Computed values

At the HSE06 level, the (101) surface of FeCo2Al3 [P4/mmm] (10.7 Å film) shows a density of states within about 0.2 eV of the Fermi energy of 0.217 states/eV per atom, a degree of spin polarisation around EF of 14.24 % and a maximum local spin moment of 3.046 μ_B.